Simulation summary

Crystal; Symmetry; Theory; Result
CrRuFe2P4; Pm, No. 6; PBEsol; ΔH_f -0.69 eV atom⁻¹
Al4PAs3; Amm2, No. 38; PBEsol; average electron effective mass 0.30 m₀
Ba2SrHgO4; P2/m, No. 10; PBEsol; "shear modulus (VRH average) 29.82 GPa; Hill-averaged Young's modulus 76.88 GPa; Hill-averaged Poisson ratio 0.289; polycrystalline longitudinal sound velocity 3.809 km s⁻¹; polycrystalline transverse sound velocity 2.075 km s⁻¹"
V6NiBi2; P-62m, No. 189; HSE06; ΔH_f 0.24 eV atom⁻¹